{"compound": "Mo self-diffusion along the coincidence interface of Mo(110) with N-terminated TiN(111)", "system": "matched at 14:13 surface cells, rotated by 0.8°, TiN strained by 0.2% and -2.7%", "method": "GGA-PBEsol", "remark": "the same calculation in r2SCAN missed its lab check; an idealized interface; may depend on the cell's width", "formation energy of a Mo vacancy, E_f^vac [eV]": 1.69, "formation energy of the Mo self-interstitial atom (SIA) [eV]": 3.93}